Simulation summary

## clean Mo(110) surface, reaction Ru(EtCp)2 → Ru(EtCp)* + EtCp* (Ru(EtCp)2 = bis(ethylcyclopentadienyl)ruthenium) at a full inhibitor layer of bis(dimethylamino)dimethylsilane (bound by SiMe2(NMe2)2 → SiC6H17N2* + ½ H2; 2.0 per nm²), surface cell area 1.54 nm²
r²SCAN+rVV10 results
remark: not checked against measurements; from a constrained structure, not a true saddle; the inhibitors move aside, over an unknown barrier
transition-state energy (relative to the separated reactants): 0.61 eV
activation barrier (from the adsorbed state): 1.40 eV
shift of the transition-state energy by the inhibitor (inhibited less uninhibited surface, each at its best site): 3.09 eV

## amorphous TiO2 with 4.1 OH per nm², reaction [C6H5N]H* + Hf(NMe2)4 → [C6H5N]Hf(NMe2)3* + HNMe2 (Hf(NMe2)4 = tetrakis(dimethylamido)hafnium) at a full inhibitor layer of aniline (bound by aniline + OH* → C6H6N* + H2O; 2.7 per nm²), less one molecule per cell,, 1.46 nm² cell
optB88-vdW//r²SCAN+rVV10 results
remark: not checked against measurements; one patch of a glass that a learned potential made
transition-state energy (relative to the separated reactants): -0.86 eV
activation barrier (from the adsorbed state): 1.57 eV
reaction energy (from the separated reactants to the adsorbed products): -1.65 eV
reaction energy (from the separated reactants to the separated products): -1.03 eV

## amorphous SiCN:H dielectric whose H atomic fraction is 39% (represented by Si36N22C28H54), reaction Si-C + HBr → Si-Br + H-C of one molecule with one Si-C bond, at one 1.87 Å bond picked for a low product, with the attacked Si bonded to 1 H, 1 N and 2 C, and the leaving C to 4 Si at angles of 104°, 108° and 129° to the bond
rev-vdW-DF2 on r²SCAN+rVV10 geometries results
remark: barely checked against measurements; the glass is a bond-switching model; probably about 0.2 eV too low, to judge by coupled cluster on molecules; the highest of 2 saddles
transition-state energy (relative to the free gas and the empty glass): 0.91 eV
activation barrier (from the molecule's lowest state beside the bond): 1.35 eV

## clean W(110) surface, reaction Mo(NMe2)4 → C8H23MoN4* + H* (by C-H scission; Mo(NMe2)4 = tetrakis(dimethylamido)molybdenum) at a full inhibitor layer of (dimethylamino)trimethylsilane (bound by SiMe3(NMe2) → SiC5H14N* + ½ H2; 2.0 per nm²), surface cell area 1.48 nm²
r²SCAN+rVV10 results
remark: not checked against measurements; an unconfirmed saddle
transition-state energy (relative to the separated reactants): 0.81 eV
activation barrier (from the adsorbed state): 1.40 eV
shift of the transition-state energy by the inhibitor (inhibited less uninhibited surface, each at its best site): 5.20 eV